The initial uptake of Mo(CO)6 after the inhibitor butylphosphonic acid (100 Pa; a layer with a one-molecule gap in each cell wherever it stays) on bare Mo(110) surface relative to amorphous SiO2 with 4.1 OH nm⁻² (under 10 Pa of precursor) was studied in transition-state theory on rev-vdW-DF2//r2SCAN+rVV10 (no better than guessing on published processes) (remark: this method missed its lab check on sticking probabilities; first steps on ideal surfaces, not a film's selectivity; one patch of a glass that a learned potential made; the slab has a lower form; this approach missed its lab check on selectivity; uptake on Mo(110) may be too low; uptake on SiO2 may be too high), where its log10(R_Mo(110)/R_SiO2) for uptake at 150 °C equals -63.3 and its log10(R_Mo(110)/R_SiO2) for uptake at 250 °C equals -51.8.